Relaxed structures from a DFT study of Cl on Sb's site in Al2SbAs (P-4m2)

They can include metastable forms and reference structures, such as a clean host or a free molecule. Learned potentials proposed many of the starting structures, and made any amorphous part.

A periodic cell (Al24As12ClSb11, charge +2), relaxed in r2SCAN+rVV10 with forces of up to 0.14 eV/Å left:
48
Lattice="-4.1789 -8.3578 -5.9181 4.1789 -8.3578 5.9181 -8.3578 4.1789 5.9181" pbc="T T T"
As -6.253 -6.309 -2.951
Al -2.108 -12.522 -1.591
Al -6.27 -4.186 -1.605
Al -2.138 -4.185 -1.6
Al -6.245 -8.363 -1.55
Al -2.096 -8.363 -1.542
Sb -4.171 -12.515 0.023
Sb -8.351 -8.355 0.012
Sb -4.201 -4.195 0.022
Sb -4.176 -8.369 0.061
Sb -8.353 -4.19 0.053
Cl -12.415 -4.17 0.152
Al 0.021 -14.608 1.649
Al -4.173 -10.46 1.649
Al -0.01 -10.481 1.582
Al -8.327 -6.293 1.622
Al -4.16 -6.271 1.631
Al -0.007 -6.24 1.577
Al -8.325 -2.073 1.613
Al -4.167 -2.115 1.609
Al 0.023 -2.122 1.651
As -6.298 -10.451 3.001
As -2.068 -10.456 2.977
As -6.251 -6.266 2.981
As -2.058 -6.264 2.969
As -10.428 -6.237 2.963
As -10.43 -2.122 2.967
As -6.249 -2.087 2.973
As -2.065 -2.049 2.954
Al 1.853 -8.349 4.118
Al -6.192 -12.531 4.317
Al -2.029 -8.357 4.316
Al -6.213 -8.345 4.331
Al -6.257 -4.177 4.322
Al -2.044 -4.171 4.301
Al -6.242 -0.006 4.32
Sb -8.335 -8.416 5.883
Sb -4.12 -8.363 5.925
Sb -8.335 -4.181 5.93
Sb -4.145 -4.168 5.88
Sb -8.362 0.053 5.873
Sb 0.048 -8.343 5.991
Al -4.145 -6.247 7.466
Al 0.004 -6.218 7.546
Al -4.151 -2.104 7.481
As -6.234 -6.293 8.845
As -6.234 -2.052 8.85
As -2.116 -6.258 8.912

A periodic cell (Al24As12ClSb11), relaxed in r2SCAN+rVV10:
48
Lattice="-4.1789 -8.3578 -5.9181 4.1789 -8.3578 5.9181 -8.3578 4.1789 5.9181" pbc="T T T"
Cl -4.146 -8.331 -4.866
Al -4.154 -6.171 -3.999
As -6.324 -6.232 -2.866
As -2.009 -10.464 -2.831
As -2.011 -6.214 -2.825
Al -2.004 -12.602 -1.554
Al -6.286 -8.345 -1.551
Al -2.051 -8.341 -1.51
Al -6.501 -4.139 -1.519
Al -2.142 -4.099 -1.52
Sb -8.808 -4.169 -0.117
Sb -4.121 -12.549 0.004
Sb -4.179 -8.349 0.029
Sb -4.31 -4.162 0.019
Sb -0.008 -4.003 0.034
Al -8.416 -6.213 1.525
Al -8.416 -2.109 1.51
Al -4.157 -2.024 1.546
Al -4.146 -10.458 1.597
Al 0.039 -10.519 1.576
Al -4.175 -6.253 1.619
Al 0.043 -6.197 1.587
Al 0.021 -2.128 1.903
As -6.287 -10.45 2.869
As -6.311 -6.262 2.917
As -6.303 -2.078 2.883
As -2.047 -10.472 2.954
As -2.041 -6.265 2.953
As -2.138 -2.106 3.049
Al -6.925 -12.57 4.071
Al 2.797 -8.386 4.091
Al -6.202 -8.391 4.24
Al -6.337 0.023 4.233
Al -1.821 -8.374 4.298
Al -6.263 -4.164 4.269
Al -2.07 -4.217 4.365
Sb -4.034 -8.417 5.77
Sb 0.453 -8.371 5.774
Sb -4.252 0.049 5.846
Sb -8.245 -8.514 5.937
Sb -4.193 -4.194 5.901
Sb -8.301 -4.171 5.958
Al -4.17 -6.376 7.39
Al 0.057 -6.337 7.435
Al -4.172 -2.026 7.411
As -2.091 -6.316 8.738
As -6.21 -6.32 8.814
As -6.201 -2.065 8.829

A periodic cell (Al24As12ClSb11, charge +1, atomic moments summing to 0.3 μB), relaxed in r2SCAN+rVV10 with forces of up to 0.17 eV/Å left:
48
Lattice="-4.1789 -8.3578 -5.9181 4.1789 -8.3578 5.9181 -8.3578 4.1789 5.9181" pbc="T T T"
Cl -3.991 -8.359 -5.531
As -6.229 -6.294 -2.932
Al -2.099 -12.537 -1.574
Al -6.231 -8.358 -1.551
Al -2.066 -8.364 -1.556
Al -6.247 -4.173 -1.585
Al -2.103 -4.179 -1.574
Sb -4.173 -12.526 0.027
Sb -8.341 -8.356 -0.003
Sb -4.152 -8.364 0.049
Sb -8.356 -4.182 0.045
Sb -4.18 -4.185 0.038
Al -4.147 -10.458 1.635
Al 0.022 -10.475 1.596
Al -8.343 -6.293 1.611
Al -4.155 -6.274 1.633
Al 0.018 -6.245 1.593
Al -8.339 -2.051 1.595
Al -4.156 -2.096 1.623
Al 0.039 -14.623 1.681
Al 0.039 -2.069 1.665
As -2.051 -10.454 2.981
As -6.297 -10.443 2.974
As -10.422 -6.256 2.988
As -6.262 -6.279 2.971
As -2.052 -6.263 2.975
As -10.415 -2.105 2.992
As -6.258 -2.083 2.969
As -2.047 -2.053 2.97
Al 1.382 -8.361 3.765
Al -6.115 -12.535 4.225
Al -6.25 -8.354 4.341
Al -1.97 -8.354 4.333
Al -6.265 -4.183 4.314
Al -2.055 -4.177 4.319
Al -6.26 -0.007 4.338
Sb -8.354 -8.444 5.911
Sb -4.121 -8.361 5.878
Sb -8.329 -4.183 5.93
Sb -4.163 -4.174 5.889
Sb -8.359 0.087 5.914
Sb 0.086 -8.339 6.016
Al -4.162 -6.274 7.46
Al 0.032 -6.232 7.55
Al -4.173 -2.096 7.479
As -6.223 -6.34 8.837
As -6.235 -2.023 8.841
As -2.114 -6.272 8.895

A periodic cell (Al24As12ClSb11, charge +2), relaxed in r2SCAN+rVV10 with forces of up to 0.11 eV/Å left:
48
Lattice="-4.1789 -8.3578 -5.9181 4.1789 -8.3578 5.9181 -8.3578 4.1789 5.9181" pbc="T T T"
As -6.304 -6.284 -2.888
As -2.057 -6.291 -2.896
Al -2.091 -12.558 -1.558
Al -2.147 -4.165 -1.553
Al -6.239 -8.362 -1.52
Al -2.102 -8.372 -1.504
Al -6.334 -4.159 -1.538
Sb -4.16 -12.52 0.042
Sb -4.227 -4.192 0.049
Sb -4.176 -8.365 0.087
Sb -8.469 -4.189 0.058
Al 0.017 -10.452 1.638
Al -8.33 -6.297 1.614
Al 0.022 -6.275 1.637
Al -8.343 -2.073 1.61
Al -4.186 -2.1 1.618
Al -4.158 -10.459 1.659
Al -4.154 -6.269 1.654
Al 0 -14.346 1.848
Al 0.009 -2.346 1.817
As -2.06 -10.457 3.001
As -6.281 -10.447 2.98
As -10.401 -6.257 3.013
As -6.257 -6.27 2.984
As -2.05 -6.27 2.995
As -6.269 -2.093 2.978
As -2.101 -2.064 3.004
Al -6.296 -12.54 4.276
Al -6.181 -8.359 4.325
Al -1.976 -8.361 4.34
Al 2.13 -8.367 4.263
Al -6.255 -4.182 4.328
Al -6.249 -0.002 4.313
Al -2.058 -4.193 4.352
Sb -8.304 -8.362 5.895
Sb -4.09 -8.373 5.919
Sb -8.325 -4.183 5.949
Sb -4.167 -4.179 5.917
Sb -8.354 -0.006 5.898
Sb -4.186 -0.002 5.928
Sb 0.131 -8.355 5.973
Al -4.16 -6.278 7.48
Al -0.002 -6.245 7.534
Al -4.157 -2.093 7.497
As -6.221 -6.289 8.885
As -2.11 -6.274 8.884
As -6.215 -2.084 8.892
Cl -4.157 -4.201 11.468

A periodic cell (Al24As12ClSb11, charge +2), relaxed in r2SCAN+rVV10:
48
Lattice="-4.1789 -8.3578 -5.9181 4.1789 -8.3578 5.9181 -8.3578 4.1789 5.9181" pbc="T T T"
As -6.258 -6.321 -2.963
Al -2.089 -12.533 -1.613
Al -6.237 -8.38 -1.571
Al -2.087 -8.377 -1.564
Al -6.268 -4.192 -1.618
Al -2.128 -4.203 -1.616
Sb -4.155 -12.536 -0.002
Sb -4.166 -8.386 0.035
Sb -8.371 -4.201 0.021
Sb -4.194 -4.211 0.004
Al 0.01 -14.553 1.649
Al -4.149 -10.477 1.617
Al 0.026 -10.471 1.594
Al -8.317 -6.306 1.588
Al -4.148 -6.291 1.606
Al 0.026 -6.279 1.592
Al 0.02 -2.187 1.642
Al -8.323 -2.086 1.58
Al -4.167 -2.13 1.591
As -10.417 -6.248 2.935
As -10.428 -2.138 2.941
As -6.251 -2.11 2.949
As -2.065 -2.071 2.939
As -6.28 -10.46 2.958
As -2.052 -10.467 2.957
As -6.243 -6.285 2.952
As -2.047 -6.282 2.952
Al 2.028 -8.368 4.234
Al -6.185 -12.549 4.252
Al -6.194 -8.365 4.302
Al -2.006 -8.372 4.297
Al -6.251 -4.199 4.298
Al -2.039 -4.193 4.29
Al -6.239 -0.026 4.295
Sb -8.313 -8.391 5.863
Sb -4.103 -8.375 5.898
Sb -8.324 -4.194 5.913
Sb -4.144 -4.184 5.865
Sb -8.351 0.001 5.862
Sb -4.168 -0.013 5.903
Sb 0.071 -8.367 5.965
Al -4.146 -6.266 7.449
Al 0.012 -6.245 7.515
Al -4.149 -2.115 7.461
As -6.204 -6.291 8.862
As -2.108 -6.283 8.877
As -6.202 -2.089 8.867
Cl -4.149 -4.19 11.805

A periodic cell (Al24As12ClSb11, charge +1, atomic moments summing to 0.3 μB), relaxed in r2SCAN+rVV10 with forces of up to 0.19 eV/Å left:
48
Lattice="-4.1789 -8.3578 -5.9181 4.1789 -8.3578 5.9181 -8.3578 4.1789 5.9181" pbc="T T T"
Al -4.178 -6.397 -4.084
As -6.321 -6.243 -2.872
As -2.049 -10.424 -2.845
As -2.055 -6.234 -2.838
Al -2.071 -12.567 -1.543
Al -6.305 -8.317 -1.519
Al -2.069 -8.325 -1.504
Al -6.377 -4.137 -1.532
Al -2.13 -4.117 -1.513
Sb -4.172 -12.513 0.018
Sb -8.413 -8.316 0.028
Sb -4.189 -8.316 0.039
Sb -4.257 -4.161 0.046
Sb -8.544 -4.136 0.042
Sb 0.018 -12.748 0.053
Sb 0.022 -8.351 0.073
Sb -0.028 -3.954 0.073
Al -0.022 -10.546 1.568
Al -4.158 -10.419 1.597
Al -8.389 -6.24 1.626
Al -4.203 -6.246 1.648
Al -0.028 -6.17 1.577
Al -4.202 -2.065 1.624
Al -8.393 -2.034 1.624
Al 0.002 -1.945 1.833
As -6.279 -10.402 2.91
As -2.08 -10.453 2.973
As -6.305 -6.251 2.995
As -2.083 -6.242 2.975
As -6.301 -2.044 2.981
As -2.143 -2.03 3.031
Al -6.252 -12.524 4.117
Al 2.062 -8.383 4.088
Al -6.265 -8.358 4.341
Al -1.995 -8.347 4.31
Al -2.084 -4.164 4.342
Al -6.292 -4.149 4.33
Al -6.319 0.046 4.344
Sb -4.119 -8.365 5.875
Sb 0.146 -8.36 5.905
Sb -4.19 -4.16 5.909
Al -4.181 -6.28 7.447
Al 0.034 -6.261 7.489
Al -4.198 -2.066 7.48
As -6.275 -6.328 8.808
As -2.084 -6.292 8.805
As -6.281 -2.05 8.835
Cl -4.188 -4.223 11.068

A periodic cell (Al24As12ClSb11, charge +1, atomic moments summing to 0.3 μB), relaxed in r2SCAN+rVV10 with forces of up to 0.19 eV/Å left:
48
Lattice="-4.1789 -8.3578 -5.9181 4.1789 -8.3578 5.9181 -8.3578 4.1789 5.9181" pbc="T T T"
Al -4.148 -6.386 -4.043
As -2.021 -10.437 -2.817
As -6.3 -6.279 -2.849
As -2.013 -6.25 -2.82
Al -2.041 -12.583 -1.521
Al -6.282 -8.353 -1.49
Al -2.037 -8.341 -1.481
Al -6.356 -4.161 -1.516
Al -2.117 -4.132 -1.491
Sb -4.144 -12.533 0.036
Sb -8.394 -8.331 0.044
Sb 0.052 -12.757 0.074
Sb 0.046 -8.365 0.092
Sb -4.161 -8.342 0.06
Sb -8.519 -4.175 0.063
Sb -4.245 -4.187 0.073
Sb -0.008 -3.969 0.088
Al 0.002 -10.555 1.593
Al -4.13 -10.442 1.618
Al -0.005 -6.184 1.597
Al -8.356 -2.062 1.633
Al -8.363 -6.268 1.652
Al -4.179 -6.274 1.673
Al -4.179 -2.091 1.65
Al 0.026 -1.973 1.875
As -6.248 -10.422 2.923
As -2.056 -10.472 2.993
As -6.279 -6.277 3.02
As -2.059 -6.263 2.995
As -6.277 -2.077 3.009
As -2.121 -2.066 3.063
Al -6.238 -12.548 4.136
Al 2.092 -8.379 4.123
Al -1.959 -8.368 4.331
Al -6.235 -8.387 4.359
Al -6.265 -4.178 4.358
Al -2.064 -4.198 4.372
Al -6.299 0.021 4.363
Sb -4.091 -8.386 5.895
Sb 0.177 -8.382 5.939
Sb -4.167 -4.181 5.943
Al -4.16 -6.307 7.475
Al 0.057 -6.28 7.511
Al -4.173 -2.077 7.501
As -6.253 -6.338 8.835
As -2.059 -6.317 8.826
As -6.261 -2.054 8.852
Cl -4.165 -4.206 11.02

A periodic cell (Al48As24ClSb23, charge +2), relaxed in r2SCAN+rVV10:
96
Lattice="0 8.3578 11.8363 8.3578 -12.5367 0 8.3578 12.5367 0" pbc="T T T"
Sb 4.179 -4.186 0.006
Sb 8.346 -4.197 0.003
Sb 12.515 -4.188 0.006
Sb 4.078 0.003 0.016
Sb 8.35 0.002 0.004
Sb 12.622 0.001 0.018
Sb 4.178 4.191 0.005
Sb 8.35 4.197 0.007
Sb 12.52 4.191 0.006
Al 8.348 -6.285 1.603
Al 4.181 -2.102 1.589
Al 8.35 -2.096 1.593
Al 12.518 -2.104 1.59
Al 4.181 2.108 1.59
Al 8.347 2.099 1.601
Al 12.512 2.108 1.59
Al 4.172 6.269 1.609
Al 8.348 6.287 1.607
Al 12.523 6.27 1.608
Al 8.345 -10.183 1.841
Al 8.349 10.19 1.822
As 6.258 -6.274 2.958
As 10.436 -6.273 2.958
As 6.257 -2.082 2.953
As 10.441 -2.081 2.954
As 2.107 2.06 3
As 6.253 2.092 2.961
As 10.44 2.093 2.963
As 14.584 2.061 3.002
As 6.261 6.275 2.964
As 10.434 6.274 2.964
As 6.235 10.476 2.995
As 10.463 10.473 2.995
Al 6.259 -4.175 4.308
Al 10.438 -4.175 4.308
Al 6.259 0.003 4.318
Al 10.435 0.003 4.32
Al 2.087 4.203 4.348
Al 6.263 4.184 4.328
Al 10.43 4.184 4.33
Al 14.626 -0.004 4.405
Al 14.606 4.204 4.35
Al 6.264 8.337 4.35
Al 10.434 8.335 4.351
Al 10.43 12.531 4.403
Sb 8.349 -4.174 5.895
Sb 4.193 -0.003 5.941
Sb 8.346 0.018 5.907
Sb 12.504 -0.004 5.941
Sb 4.179 4.176 5.932
Sb 8.346 4.187 5.93
Sb 12.516 4.178 5.932
Sb 4.159 8.362 5.914
Sb 8.35 8.361 5.938
Sb 12.539 8.363 5.915
Sb 8.348 16.701 5.919
Sb 8.351 12.528 5.983
Al 8.347 -6.264 7.475
Al 8.353 -2.08 7.47
Al 4.172 2.09 7.529
Al 8.348 2.092 7.515
Al 12.524 2.091 7.528
Al 4.177 6.279 7.516
Al 8.349 6.272 7.534
Al 12.516 6.28 7.516
Al 4.176 10.435 7.526
Al 12.526 10.436 7.526
Al 8.347 14.639 7.544
Al 8.35 10.427 7.56
As 6.291 -2.082 8.87
As 10.411 -2.086 8.873
As 6.264 2.085 8.884
As 10.432 2.086 8.884
As 2.055 6.267 8.866
As 6.252 6.269 8.892
As 10.443 6.271 8.895
As 14.638 6.265 8.866
As 6.248 10.443 8.902
As 10.451 10.444 8.902
As 6.254 14.633 8.891
As 10.439 14.633 8.889
Al 6.231 0.002 10.241
Al 10.467 0.002 10.239
Al 2.112 4.183 10.239
Al 6.262 4.174 10.243
Al 10.43 4.174 10.244
Al 14.583 4.182 10.241
Al 2.057 8.357 10.167
Al 14.633 8.359 10.159
Al 6.264 12.54 10.25
Al 10.434 12.541 10.249
Al 6.224 8.354 10.258
Al 10.474 8.356 10.259
Cl 8.352 -4.191 11.433
Sb 8.352 -0.038 11.803
Sb 8.35 16.747 11.797

A periodic cell (Al48As24ClSb23), relaxed in r2SCAN+rVV10:
96
Lattice="0 8.3578 11.8363 8.3578 -12.5367 0 8.3578 12.5367 0" pbc="T T T"
Sb 8.341 -8.523 0.017
Sb 8.339 -4.228 0.014
Sb 8.338 8.51 0.02
Cl 8.335 12.526 1.024
Al 4.116 -2.031 1.523
Al 12.567 -2.031 1.522
Al 4.119 2.02 1.511
Al 12.564 2.021 1.509
Al 8.344 -6.356 1.584
Al 8.343 -2.086 1.573
Al 8.342 2.087 1.562
Al 4.165 6.26 1.576
Al 8.342 6.341 1.581
Al 12.517 6.257 1.575
Al 8.341 -10.4 1.882
Al 8.341 10.385 1.887
As 6.245 -6.275 2.94
As 10.439 -6.275 2.944
As 6.218 -2.069 2.897
As 10.465 -2.068 2.898
As 6.22 2.075 2.886
As 10.464 2.075 2.887
As 6.25 6.264 2.946
As 10.433 6.266 2.948
As 2.136 2.088 3.036
As 14.544 2.087 3.036
As 6.193 10.416 3.052
As 10.489 10.419 3.053
Al 6.252 -4.162 4.278
Al 10.436 -4.16 4.279
Al 6.232 0.011 4.267
Al 10.448 0.011 4.27
Al 2.115 4.2 4.341
Al 6.242 4.155 4.284
Al 10.43 4.155 4.284
Al 14.565 4.2 4.339
Al 2.091 -0.01 4.397
Al 14.59 -0.013 4.396
Al 6.23 8.307 4.371
Al 10.45 8.31 4.372
Sb 8.34 0.052 5.819
Sb 16.699 4.126 5.849
Sb 8.344 -4.165 5.875
Sb 4.198 -0.006 5.943
Sb 12.486 -0.005 5.944
Sb 4.192 4.177 5.935
Sb 8.336 4.178 5.892
Sb 12.485 4.179 5.931
Sb 4.133 8.342 5.929
Sb 8.34 8.34 5.937
Sb 12.553 8.343 5.926
Sb 8.34 12.505 5.964
Al 8.341 -6.328 7.415
Al 8.347 -2.014 7.414
Al 4.172 2.087 7.536
Al 8.339 2.088 7.489
Al 12.511 2.09 7.536
Al 4.159 6.262 7.53
Al 8.343 6.26 7.535
Al 12.523 6.263 7.529
Al 4.153 10.432 7.524
Al 12.538 10.433 7.525
Al 8.341 14.626 7.517
Al 8.346 10.406 7.562
As 6.299 -2.076 8.818
As 10.393 -2.074 8.819
As 2.034 6.234 8.814
As 14.648 6.238 8.814
As 6.272 2.085 8.889
As 10.407 2.083 8.886
As 6.242 6.268 8.896
As 10.441 6.267 8.9
As 6.234 10.427 8.901
As 10.456 10.423 8.904
As 6.259 14.63 8.889
As 10.423 14.631 8.889
Al 1.399 8.347 10.025
Al 15.294 8.347 10.024
Al 6.269 -0.031 10.217
Al 10.416 -0.03 10.219
Al 2.061 4.201 10.228
Al 6.25 4.174 10.249
Al 10.431 4.17 10.25
Al 14.618 4.203 10.226
Al 6.242 12.532 10.241
Al 10.442 12.532 10.238
Al 6.102 8.345 10.289
Al 10.583 8.344 10.295
Sb 3.769 8.351 11.678
Sb 12.919 8.351 11.679
Sb 4.147 4.18 11.83
Sb 12.536 4.181 11.829
Sb 8.34 8.356 11.792
Sb 4.141 12.521 11.822
Sb 12.544 12.522 11.816
Sb 8.344 12.58 11.83

A periodic cell (Al48As24ClSb23, charge +1, atomic moments summing to 0.3 μB), relaxed in r2SCAN+rVV10:
96
Lattice="0 8.3578 11.8363 8.3578 -12.5367 0 8.3578 12.5367 0" pbc="T T T"
Sb 8.36 -4.252 0.02
Sb 4.18 -4.188 -0.001
Sb 8.359 4.242 0.007
Sb 8.359 8.58 0.049
Sb 8.361 -8.594 0.05
Al 8.361 -6.392 1.58
Al 4.174 -2.099 1.588
Al 8.358 -2.116 1.584
Al 12.543 -2.1 1.587
Al 4.178 2.092 1.583
Al 8.359 2.109 1.575
Al 12.541 2.091 1.581
Al 4.185 6.259 1.593
Al 12.534 6.261 1.595
Al 8.358 6.376 1.576
Al 8.361 -10.64 1.792
Al 8.359 10.625 1.791
As 6.27 -6.291 2.944
As 10.45 -6.29 2.945
As 6.263 -2.081 2.941
As 10.454 -2.081 2.941
As 6.267 2.081 2.935
As 10.45 2.081 2.933
As 6.277 6.274 2.947
As 10.44 6.273 2.946
As 2.139 2.059 3.012
As 14.581 2.058 3.008
As 6.226 10.471 3.015
As 10.49 10.468 3.016
Al 6.26 -4.186 4.287
Al 10.455 -4.185 4.288
Al 6.264 0.004 4.31
Al 10.453 0.004 4.31
Al 2.105 4.183 4.333
Al 6.282 4.173 4.302
Al 10.435 4.172 4.302
Al 14.611 4.182 4.33
Al 6.273 8.34 4.331
Al 10.444 8.337 4.332
Al 2.116 -0.002 4.396
Al 14.603 0 4.396
Sb 8.357 -4.182 5.868
Sb 8.359 0.025 5.888
Sb 4.206 4.153 5.912
Sb 8.36 4.179 5.916
Sb 12.514 4.157 5.912
Sb 4.174 8.346 5.904
Sb 12.544 8.347 5.906
Sb 8.359 8.354 5.924
Sb 8.357 16.685 5.895
Sb 4.21 0.016 5.954
Sb 12.508 0.015 5.954
Sb 8.36 12.527 5.953
Al 8.36 -6.281 7.443
Al 8.36 -2.081 7.439
Al 8.36 2.09 7.516
Al 4.212 6.25 7.488
Al 8.357 6.267 7.521
Al 12.505 6.251 7.488
Al 4.198 10.438 7.495
Al 8.359 10.43 7.536
Al 12.521 10.439 7.497
Al 8.358 14.628 7.533
Al 4.192 2.097 7.556
Al 12.527 2.098 7.553
As 6.28 -2.067 8.817
As 10.439 -2.067 8.817
As 2.091 6.231 8.809
As 14.626 6.228 8.807
As 6.291 2.069 8.906
As 10.429 2.069 8.905
As 6.269 6.26 8.89
As 10.445 6.26 8.889
As 6.263 10.441 8.889
As 10.454 10.442 8.889
As 6.275 14.644 8.901
As 10.441 14.645 8.901
Al 2.107 8.349 10.038
Al 14.609 8.347 10.033
Al 10.438 4.166 10.25
Al 10.49 8.351 10.249
Al 6.275 12.541 10.242
Al 10.442 12.541 10.242
Al 6.286 -0.029 10.264
Al 10.433 -0.028 10.262
Al 2.078 4.2 10.264
Al 6.278 4.166 10.252
Al 14.638 4.198 10.265
Al 6.228 8.351 10.251
Cl 8.357 -4.203 11.076
Sb 12.536 4.169 11.834
Sb 4.061 8.352 11.822
Sb 8.361 8.351 11.83
Sb 12.659 8.351 11.821
Sb 4.182 12.534 11.826
Sb 12.537 12.536 11.827

A periodic cell (Al24As12ClSb11, charge +2), relaxed in r2SCAN+rVV10 with forces of up to 0.16 eV/Å left:
48
Lattice="-4.1789 -8.3578 -5.9181 4.1789 -8.3578 5.9181 -8.3578 4.1789 5.9181" pbc="T T T"
As -6.31 -6.334 -2.962
As -2.12 -6.334 -2.968
As -2.093 -10.452 -2.937
Al -2.129 -12.56 -1.571
Al -6.283 -8.384 -1.554
Al -6.339 -4.213 -1.603
Al -2.197 -4.217 -1.607
Al -2.146 -8.383 -1.542
Sb -0.052 -4.204 -0.055
Sb -0.018 -8.386 0.006
Sb -8.451 -4.214 0.027
Sb -4.26 -4.221 0.014
Sb -4.218 -8.384 0.058
Al -4.202 -10.476 1.638
Al -0.028 -10.472 1.619
Al -8.369 -6.317 1.597
Al -4.2 -6.29 1.63
Al -0.033 -6.295 1.603
Al -8.374 -2.102 1.59
Al -4.227 -2.131 1.591
Al -0.036 -14.55 1.654
Al -0.034 -2.364 1.788
As -6.326 -10.454 2.975
As -2.106 -10.48 2.978
As -6.297 -6.279 2.969
As -2.1 -6.294 2.972
As -6.302 -2.103 2.961
As -2.146 -2.094 2.98
Al 2.006 -8.361 4.239
Al -6.307 -12.525 4.29
Al -6.242 -8.36 4.316
Al -2.05 -8.386 4.319
Al -6.298 -4.191 4.313
Al -2.103 -4.215 4.327
Al -6.287 -0.014 4.304
Sb -8.349 -8.381 5.889
Sb -4.151 -8.384 5.915
Sb -4.205 -4.192 5.899
Sb -0.028 -4.183 5.94
Sb -4.218 -0.024 5.913
Sb 0.041 -8.365 5.971
Al -4.204 -6.282 7.474
Al -0.057 -6.252 7.538
Al -4.196 -2.113 7.486
As -6.261 -6.299 8.883
As -2.169 -6.266 8.902
As -6.261 -2.086 8.875
Cl -4.17 -4.074 11.655

A periodic cell (Al24As12ClSb11, charge +1, atomic moments summing to 0.2 μB), relaxed in r2SCAN+rVV10 with forces of up to 0.15 eV/Å left:
48
Lattice="-4.1789 -8.3578 -5.9181 4.1789 -8.3578 5.9181 -8.3578 4.1789 5.9181" pbc="T T T"
As -2.086 -10.46 -2.923
As -6.364 -6.3 -2.893
As -2.048 -6.337 -2.899
Al -2.12 -12.588 -1.595
Al -6.364 -4.193 -1.556
Al -2.229 -4.207 -1.615
Al -6.283 -8.373 -1.541
Al -2.103 -8.399 -1.526
Sb -0.07 -4.166 -0.061
Sb -4.2 -8.375 0.046
Sb -0.009 -8.41 0.046
Sb -8.527 -4.196 0.013
Sb -4.261 -4.204 0.043
Al -0.032 -10.557 1.597
Al -4.192 -10.475 1.616
Al -8.382 -6.297 1.582
Al -4.197 -6.284 1.63
Al -0.026 -6.279 1.575
Al -8.379 -2.102 1.584
Al -4.204 -2.114 1.603
Al -0.018 -2.369 1.802
Al -0.021 -14.01 2.105
As -6.32 -10.478 2.935
As -2.108 -10.489 2.974
As -6.305 -6.286 2.958
As -2.086 -6.287 2.968
As -6.299 -2.107 2.953
As -2.12 -2.087 2.998
Al -6.348 -12.571 4.226
Al 2.097 -8.399 4.207
Al -6.247 -8.389 4.292
Al -2.022 -8.389 4.309
Al -6.316 -4.197 4.313
Al -2.098 -4.217 4.338
Al -6.3 -0.016 4.298
Sb -8.355 -8.434 5.843
Sb -4.146 -8.396 5.879
Sb 0.103 -8.386 5.924
Sb -4.214 -4.197 5.889
Sb -0.009 -4.195 5.932
Sb -4.227 -0.019 5.909
Al -4.211 -6.302 7.452
Al -0.029 -6.288 7.503
Al -4.211 -2.111 7.471
As -6.272 -6.323 8.844
As -2.145 -6.303 8.837
As -6.277 -2.111 8.853
Cl -4.215 -4.229 11.343

A periodic cell (Al24As12ClSb11, charge +1, atomic moments summing to 0.3 μB), relaxed in r2SCAN+rVV10:
48
Lattice="-4.1789 -8.3578 -5.9181 4.1789 -8.3578 5.9181 -8.3578 4.1789 5.9181" pbc="T T T"
Al -4.156 -6.407 -4.12
As -6.309 -6.27 -2.914
Al -2.05 -12.575 -1.576
Al -6.293 -8.346 -1.559
Al -6.355 -4.155 -1.579
Al -2.045 -8.342 -1.539
Al -2.121 -4.135 -1.546
Sb -4.153 -12.53 -0.017
Sb -4.174 -8.339 -0.004
Sb -8.517 -4.172 -0.004
Sb -4.248 -4.172 0.017
Sb -0.012 -3.964 0.033
Al 0.002 -10.552 1.543
Al -0.005 -6.172 1.549
Al -4.143 -10.435 1.558
Al -8.365 -6.264 1.593
Al -4.185 -6.269 1.604
Al -8.364 -2.063 1.574
Al -4.189 -2.078 1.593
Al 0.02 -1.946 1.799
As -2.064 -10.465 2.932
As -6.259 -10.415 2.87
As -2.068 -6.263 2.934
As -6.287 -2.074 2.95
As -10.384 -6.257 3.039
As -6.28 -6.273 2.959
As -10.379 -2.072 3.036
As -2.128 -2.061 2.998
Al -6.247 -12.541 4.084
Al 2.09 -8.374 4.077
Al -6.241 -8.378 4.305
Al -1.975 -8.364 4.273
Al -6.277 -4.174 4.3
Al -2.063 -4.192 4.306
Al -6.3 0.019 4.309
Sb -4.099 -8.377 5.844
Sb -8.316 -8.576 5.939
Sb 0.163 -8.371 5.878
Sb -4.167 -4.178 5.87
Sb -4.216 0.026 5.908
Sb -8.32 -4.177 5.969
Al -4.165 -6.292 7.417
Al -4.176 -2.081 7.441
Al 0.038 -6.273 7.46
As -6.249 -6.333 8.788
As -2.078 -6.313 8.78
As -6.257 -2.051 8.802
Cl -4.17 -4.188 11.017

A periodic cell (Al24As12ClSb11, charge +2), relaxed in HSE06:
48
Lattice="-4.1789 -8.3578 -5.9181 4.1789 -8.3578 5.9181 -8.3578 4.1789 5.9181" pbc="T T T"
As -6.297 -6.281 -2.888
As -2.06 -6.286 -2.895
Al -2.084 -12.557 -1.551
Al -6.241 -8.361 -1.518
Al -2.096 -8.367 -1.505
Al -6.323 -4.157 -1.533
Al -2.135 -4.162 -1.544
Sb -4.156 -12.524 0.04
Sb -8.362 -8.357 0.013
Sb -8.462 -4.184 0.049
Sb -4.217 -4.192 0.048
Sb -4.171 -8.362 0.077
Al -4.155 -10.456 1.648
Al 0.014 -10.452 1.631
Al -8.333 -6.289 1.611
Al -4.158 -6.27 1.649
Al 0.021 -6.281 1.629
Al -8.346 -2.073 1.605
Al -4.183 -2.098 1.612
Al 0.011 -2.366 1.832
Al -0.001 -14.328 1.859
As -2.062 -10.457 3.001
As -6.279 -10.449 2.977
As -10.405 -6.257 3.014
As -6.259 -6.272 2.988
As -2.052 -6.269 2.991
As -6.268 -2.092 2.976
As -2.101 -2.069 3.009
Al -6.287 -12.544 4.267
Al -6.194 -8.363 4.331
Al -1.991 -8.361 4.342
Al 2.121 -8.364 4.262
Al -6.257 -4.182 4.334
Al -6.247 -0.004 4.32
Al -2.06 -4.199 4.36
Sb -8.308 -8.365 5.905
Sb -4.103 -8.369 5.919
Sb -8.33 -4.187 5.949
Sb -4.166 -4.178 5.92
Sb -8.351 -0.006 5.906
Sb 0.121 -8.356 5.963
Al -4.161 -6.277 7.482
Al 0.006 -6.25 7.527
Al -4.159 -2.092 7.495
As -6.224 -6.288 8.888
As -2.103 -6.279 8.881
As -6.217 -2.081 8.893
Cl -4.158 -4.2 11.458
